Simulation summary

A (111)-oriented surface of diamond cubic silicon (15.7 Å layer with hydrogen surface passivation) was studied in DFT (PBEsol), where its centre-to-centre vertical distance between the film's highest and lowest atoms other than hydrogen equals 13.29 Å and its closest contact distance among atoms other than hydrogen equals 2.347 Å.

Within DFT (PBE), a (100)-oriented surface of SiGe (Pmna, No. 53) (6.0 Å layer with hydrogen surface passivation) is found to have a centre-to-centre vertical distance between the film's highest and lowest atoms other than hydrogen of 3.966 Å and a closest contact distance among atoms other than hydrogen of 2.360 Å.